Simulation summary

We ran PBEsol on Pd2CoIn(301) (space group I4/mmm) and found that its specific surface energy is 1.58 J m-2. When ScTi4Mn2(103) (space group I4/mmm) is calculated with r2SCAN, the specific surface energy is 1.80 J m-2. When Co5Ni2(31-1) (space group C2/m) is calculated with r2SCAN, the specific surface energy is 2.27 J m-2. We ran r2SCAN on SiCN2(112) (space group Pmn21) and found that its specific surface energy is 0.64 J m-2. When iron monohydride(100) (space group Fm-3m) is calculated with r2SCAN, the specific surface energy is 1.43 J m-2. We ran r2SCAN on Fe4CoSiB2(001) (space group I4/mcm) and found that its specific surface energy is 2.20 J m-2. When LaNi2As2(105) (space group I4/mmm) (spin-paired calculation) is calculated with r2SCAN, the specific surface energy is 0.83 J m-2. We ran r2SCAN on the (10-11) surface of Mn3Pd (space group R-3m) and found that its specific surface energy is 1.60 J m-2.